DFT results

- an isolated pair of neutral O and Ni atoms, lowest electronic state found, relative to the separate atoms: scalar-relativistic CCSD(T) (remark: not checked against measurements) pair interaction energy at an interatomic distance of 0.125 Å 10765.4 eV, pair interaction energy at an interatomic distance of 0.15 Å 7771.8 eV, pair interaction energy at an interatomic distance of 0.2 Å 4397.7 eV, pair interaction energy at an interatomic distance of 0.25 Å 2722.0 eV, pair interaction energy at an interatomic distance of 0.3 Å 1812.2 eV, pair interaction energy at an interatomic distance of 0.35 Å 1264.6 eV
- O-site N in amorphous Ga-Zn mixed oxide ([Ga]:[Zn] = 1:2), where the host O had bonds of 1.85 Å to Ga and 1.97, 2.02 and 2.12 Å to Zn, Fermi level at the bottom of the conduction band, with respect to 1/2 N₂ and 1/2 O₂: HSE06 (relaxed in HSE06) (remark: a learned potential made the glass; not checked against measurements, and a related check on crystals missed; one site in one model) E^f (q = +1) 6.35 eV, E^f (q = 0) 4.75 eV, E^f (q = -1) 4.00 eV
- monoclinic HfO₂ [No. 14], complex formed by Si at the Hf position and C at the O position, charge +3, spin 1/2, on the O site with 3 Hf at a mean 2.08 Å, about C1 symmetry, nucleus: Hf with 6 O at 2.02 to 2.23 Å and 1 C at 2.71 Å, 2.71 Å from the atom with the most spin: HSE06 (remark: the isotropic part lacks core polarization) isotropic component of the ¹⁷⁷Hf hyperfine tensor -15.0 MHz, dipolar ¹⁷⁷Hf hyperfine coupling constant T (A∥ = a_iso + 2T) 4.62 MHz
- reaction 1/2 [IrCl3]2(g) + 3/14 Si3H8(g) → Ir(s) + 9/14 SiHCl3(g) + 15/14 HCl(g): ωB97M-V with measured sublimation enthalpies (remark: this method missed its lab check) ΔH_rxn(298 K) -4.14 eV
- the asymmetric 33.6° grain boundary (-2 -13 5)/(-3 -3 2) (Σ33) in CsCl-type ScAl: r2SCAN (remark: not checked against measurements; a lower structure may exist; may depend on the cell's size) γGB 0.68 J/m2
- β-Si3N4(0001) with 6.0 NH2 and 6.0 NH per nm², band of the rock of CH3 bonded to N (mixed with the antisymmetric deformation of CH3 bonded to N; the highest in wavenumber of 3 such; 2 modes per cell) at the reacting site after the step N-H* + SiMe2(NMe2)2 → N-SiMe(NMe2)2* + CH4, 1.5 nm² cell: PBEsol (remark: not checked against measurements; the product may have lower forms) infrared band strength per cell for out-of-plane polarisation 18 km/mol
- V_O near the a-Al₂O₃/a-InGa₃Zn₂O₈ interface, z = 5.2 Å into a-Al₂O₃ (z = 0 at interface 1), bonding neighbors: 4 Al: TASK (remark: one site in one model; one charge is only metastable; a lower structure may be missing; the same calculation in HSE06 missed its lab check) thermodynamic charge-state transition energy (+2/+1) measured from the valence band top of amorphous InGa₃Zn₂O₈ 2.95 eV, thermodynamic charge-state transition energy (+2/0) measured from the valence band top of amorphous InGa₃Zn₂O₈ 3.05 eV
- gas-phase reaction CH3Br → CH3 + Br: PBE0-D3(BJ) C-Br bond distance to the departing ligand in the reactant complex 1.932 Å, sum of Wiberg-Mayer bond orders to the leaving ligand 1.01, inverse compliance constant of the breaking bond 270 N/m, atoms-in-molecules (AIM) charge on the leaving ligand in the reactant -0.15 e, vertical electronic dissociation energy (unrelaxed fragments) 341 kJ/mol
- SiHCl₃ + (CH₃)₃CNH₂ → SiCl₃NHC(CH₃)₃ + H₂ (gas-phase protonolysis): transition-state theory with Eckart tunneling on CCSD(T)//ωB97X-D3(BJ) (remark: the same calculation in ωB97M-V missed its lab check on rates) log10 k_HPL at 100 °C (k in cm³/molecule/s) -35.7, log10 k_HPL at 200 °C (k in cm³/molecule/s) -31.6, log10 k_HPL at 300 °C (k in cm³/molecule/s) -28.8, log10 k_HPL at 400 °C (k in cm³/molecule/s) -26.8
- orthorhombic RhSi (rhodium silicide) [No. 62], Rh-rich by 0.2 at.%: r²SCAN + dilute-defect thermodynamics (remark: this method missed its lab check on diffusion in compounds) total effective barrier to diffusion via V_Si in the a direction at 300 °C, formation and migration included 2.22 eV
- amorphous In-Ga-Zn-O (In:Ga:Zn = 5:1:6), Zn atom (neighbours O at 1.90, 1.93, 2.06 and 2.33 Å; H at 1.99 Å; nearest metal Zn at 2.89 Å; 1.99 Å from the defect) at interstitial H (charge 0; as H on metal; nearest metals Zn at 1.7 Å, Zn at 2.0 Å, Zn at 2.5 Å, In at 2.6 Å and Zn at 3.0 Å): LAK on r²SCAN geometries (remark: a learned potential made the glass; the structure isn't a minimum in HSE06; the isotropic part lacks core polarization; this form is never the stable one in HSE06) A_iso(⁶⁷Zn) -21.8 MHz, smallest-magnitude principal component of the zinc-67 hyperfine interaction -16.2 MHz, intermediate-magnitude principal value of the ⁶⁷Zn hyperfine tensor -20.5 MHz, ⁶⁷Zn hyperfine tensor eigenvalue of greatest magnitude -28.6 MHz
- dissociative ionization of gaseous TaO₂(OH) by electron impact to give TaO₂ + OH⁺ + 2 e⁻: ωB97M-V//ωB97X-D3(BJ) (remark: not checked against measurements) 0 K thermochemical threshold energy 18.00 eV
- a-SiO₂ (4.1 OH/nm²), tetrakis(ethylmethylamido)hafnium adsorbed on a full inhibitor layer of acetic acid (bound by AcOH + OH* → C2H3O2* + H2O; 3.4 per nm²), less one molecule per cell,, lateral cell area: 1.45 nm²: r²SCAN+rVV10 (remark: one patch of a glass that a learned potential made; the slab has a lower form) smallest separation between an Hf atom of the molecule and an O atom of an inhibitor 2.36 Å, z(Hf, precursor) − z(top heavy atom, undisturbed layer) 0.9 Å, net Bader charge of the adsorbed molecule 0.07 e
- pristine GaAs(110), O atom (bonded to C, and to Ga of the surface; accepting an H bond from O) of intact adsorbed acetylacetone (enol), surface coverage 0.74 nm⁻²: r²SCAN ΔSCF on r²SCAN+rVV10 geometries (remark: not checked against measurements; less sure, as electrons probably drifted into a level that the hole pulls down) ΔEB(O 1s) vs. C-bound O in Hacac(g) 0.29 eV, final-state (screening) part of the O 1s shift (relative to O bonded to C in gaseous Hacac) -1.92 eV
- wurtzite GaN with Gd on 16.7% of the cation sites, (0001) film at 0% biaxial strain, one quasi-random Ga40Gd8N48 cell, single domain: r²SCAN+rVV10 (remark: not checked against measurements) piezoelectric stress constant e33 1.20 C/m2, piezoelectric stress constant e31 -0.56 C/m2, piezoelectric stress constant e15 -0.36 C/m2, effective piezoelectric stress coefficient e31,f of a clamped film -1.03 C/m2
- the gas-phase dissociative ionization e⁻ + FeCpEt(CO) → FeCp(CO) + C2H5⁺ + 2 e⁻: B2GP-PLYP-D3(BJ)//ωB97X-D3(BJ) (remark: not checked against measurements; a ground state's spin is unsure; spin-contaminated) 0 K thermochemical threshold energy 10.67 eV